Simulation summary

With r2SCAN with semicore states, we obtain for an O atom (bonded to 1 In, 1 Ga and 2 Zn at 1.87 to 2.24 Å) in low-density amorphous structure of InGaZnO₄ at 5.24 grams per cubic centimetre (pristine, quenched model 8) (remark: such values missed their lab check; a learned potential made the glass) a quadrupole coupling C_Q of ¹⁷O of -2.53 MHz.